Calculated properties

crystal  space group  case  method  mean distance to the closest neighbouring atom [angstrom]  average of the 6 shortest interatomic distances from the Ge site [angstrom]
CdGeBr6  R3  on the lattice of CdSnBr6  PBE+D3(BJ)  2.560  2.526